Computed values

| Crystal | Case | Theory | Remark | Cu 2p3/2 BE (vs. E$_F$, one-point calibration to experiment) [eV] | ΔBE(Cu 2p3/2) vs. the substrate peak [eV] | Initial-state term of ΔE$_B$(Cu 2p3/2) relative to the substrate line [eV] | Final-state component of the Cu 2p3/2 CLS (referenced to the substrate line) [eV] |
|---|---|---|---|---|---|---|---|
| adsorbate-free Cu(111) | surface Cu atom (bonded to 8 Cu, and to C and Al of the adsorbate; 0.1 Å above the adsorbate-free surface's top heavy atom) beside the adsorbed product of the step AlMe* → Al* + Me* (earlier: AlMe3 monomer dissociates at its bond to Me, then the fragment gives Me to the face), adsorbed at a surface density of 1.14 × 10¹⁴ per cm² | r2SCAN ΔSCF on r2SCAN+rVV10 geometries | its lab check passed, but had no case like this; the product may have lower forms | 932.77 | -0.03 | -0.04 | 0.01 |